{"formula": "CF2 adsorbed on bare monoclinic WO3(001)", "case": "coverage 0.92 per nm², intact", "xc": "r²SCAN+rVV10", "remark": "a self-trapped state could be lower; the gap nearly closes, so it's sensitive to the cell and method", "shortest bond from adsorbate C to surface O [Å]": 1.35, "largest change in C-F bond length on adsorption [Å]": 0.036}